substitutional Ti on the Si sublattice at the Σ5 (310)/[001] STGB in fluorite CoSi2, 0.89 nm² per solute atom; GGA-PBEsol (remark: not checked against measurements; the solute relaxes over 1 Å off that site); solute segregation energy to the energetically preferred site from a substitutional site in bulk CoSi2 (negative if bound): -1.19 eV